First-principles data

YAgZnP₂ [P3m1, no. 156], gap: HSE06, wavelength: 589, thickness: 500 by an independent-particle absorption spectrum (r2SCAN, shifted to HSE06's gap) → calculated absorption onset offset E_onset − E_g 0.42 eV, difference in optical absorption threshold between polarizations 0.02 eV, optical absorption coefficient α at 589 nm 16.97 per μm, maximum theoretical power conversion efficiency (PCE) of a solar absorber layer 500 nm thick 21.4 %, real part of the complex refractive index at 589 nm 4.96, optical birefringence at 589 nm 0.272
LaCuCdP2 [P3m1], gap: HSE06, wavelength: 589, thickness: 500 by an independent-particle absorption spectrum (r2SCAN, shifted to HSE06's gap) → calculated absorption onset offset E_onset − E_g 0.99 eV, difference in optical absorption threshold between polarizations 0.02 eV, optical absorption coefficient α at 589 nm 27.55 per μm, maximum theoretical power conversion efficiency (PCE) of a solar absorber layer 500 nm thick 8.1 %, real part of the complex refractive index at 589 nm 4.76, optical birefringence at 589 nm 0.313
Cs2InAlF6 [Fm-3m], gap: HSE06, wavelength: 193, thickness: 500 by an independent-particle absorption spectrum (r2SCAN, shifted to HSE06's gap) → calculated absorption onset offset E_onset − E_g 0.24 eV, difference in optical absorption threshold between polarizations 0.00 eV, optical absorption coefficient α at 193 nm 119.85 per μm, maximum theoretical power conversion efficiency (PCE) of a solar absorber layer 500 nm thick 0.0 %, real part of the complex refractive index at 193 nm 0.060, optical birefringence at 193 nm 0.000